Calculated properties

LDA predicts that a Pd2GeSi(010) slab in Pmc21, no. 26 (18.8 Å thick) has an electron work function of 4.6 eV.
PBE predicts that the (110) surface plane of ruthenium zinc boride RuZnB4 in Pmm2, no. 25 (4.9 Å thick) has an electron work function of 4.4 eV.
As measured, C (graphene) has a work function of 4.5 eV (monolayer, neutral graphene). LDA predicts that an atomically thin sheet of rhombohedral graphite (carbon) in R-3m, no. 166 (5 ML) has an electron work function of 4.5 eV.
PBE predicts that the (11-20) surface plane of tantalum niobium carbide TaNbC in P3m1, no. 156 (7.8 Å thick) has an electron work function of 3.5 eV.